Computed values

formula  system  functional  Bader charge of one N atom 3.4 Å from the defect center [e]
beta-Si3N4  zinc atom occupying a silicon lattice site, charge state -2  DFT (r2SCAN)  -2.33